Calculated properties

PBE+U gives MgZnTi2O6 (space group R3) (+1% biaxial strain in the (0001) plane) (remark: doubtful: it includes the strain energy of another functional's geometry) an E(ε) − E(0) of 1.146 meV atom⁻¹. PET-OMat-S (machine-learned potential) gives trigonal GeSi₃O₈ (space group #143) (under uniaxial strain of -4.5% in the [11̄00] direction, other dimensions fixed) an E(ε) − E(0) of 3.753 meV atom⁻¹ and a stress along the uniaxial loading direction (positive for tension) of -2.580 GPa. GFN1-xTB (tight binding) predicts that trigonal Si₂SnGe (space group #157) (biaxially strained by -1% in the (0001) plane) has an E(ε) − E(0) of 2.296 meV atom⁻¹ and an average in-plane normal stress (+ tensile, − compressive) of -1.430 GPa. PET-OMat-S (machine-learned potential) predicts that orthorhombic IrNiGe₂ (space group #31) (biaxially strained by +1% in the (001) plane) has an E(ε) − E(0) of 2.150 meV atom⁻¹ and an average in-plane normal stress (+ tensile, − compressive) of 2.254 GPa. CHGNet 0.3.0 (machine-learned potential) predicts that orthorhombic Ru₅Pt₃Ag₂ (space group #65) (-1.5% strain applied along the [100] axis) has an E(ε) − E(0) of 0.548 meV atom⁻¹ and a stress along the uniaxial loading direction (positive for tension) of -0.809 GPa. GFN1-xTB (tight binding) predicts that trigonal Pb₆SeTe₅ (space group #164) (+1% strain applied along the [112̄0] axis) has an E(ε) − E(0) of 0.487 meV atom⁻¹ and a stress along the uniaxial loading direction (positive for tension) of 0.529 GPa. DFT (PBE) gives rhombohedral PbSi₄C₅ (space group #160) (biaxially strained by -1.2% in the (0001) plane) an E(ε) − E(0) of 5.180 meV atom⁻¹ and an average in-plane normal stress (+ tensile, − compressive) of -5.626 GPa. PET-OMat-S (machine-learned potential) gives Fe2CoPd (space group Cmmm) (+2% biaxial strain in the (010) plane, other dimensions held) an E(ε) − E(0) of 10.37 meV atom⁻¹ and an average in-plane normal stress (+ tensile, − compressive) of 6.239 GPa. DFT (PBE) gives cubic CoNi₃Si₈ (space group #221) (biaxially strained by -0.5% in the (111) plane) an E(ε) − E(0) of 0.720 meV atom⁻¹ and an average in-plane normal stress (+ tensile, − compressive) of -1.655 GPa. DFT (PBEsol) gives tetragonal Sn₃GeO₈ (space group #121) (biaxially strained by +2.4% in the (001) plane) an E(ε) − E(0) of 15.40 meV atom⁻¹ and an average in-plane normal stress (+ tensile, − compressive) of 9.194 GPa. DFT (r2SCAN) predicts that orthorhombic Tl₆SiGeF₁₄ (space group #65) ((100) plane strained biaxially by +2.4%, remaining dimensions unchanged) has an E(ε) − E(0) of 3.404 meV atom⁻¹ and an average in-plane normal stress (+ tensile, − compressive) of 1.866 GPa. PET-OMat-S+D3(BJ) (machine-learned potential) gives rhombohedral MgZnHg₆SeSTe₆ (space group #160) (biaxially strained by +0.75% in the (0001) plane) an E(ε) − E(0) of 0.811 meV atom⁻¹ and an average in-plane normal stress (+ tensile, − compressive) of 0.536 GPa.